Computed values

formula, symmetry, functional, magnetic moment [μB per atom]
triclinic Bi₂₃Ge₂AsO₄₀, P1, r2SCANh, 0.0
orthorhombic ordered Mg₀.₈Cd₀.₂Se, Cmc2₁, DFT (r2SCAN), 0.0
monoclinic NbCoLaCaO₆, Pc, DFT (r2SCAN), 0.0
scheelite-type lead tungstate, -, DFT (r2SCAN), 0.0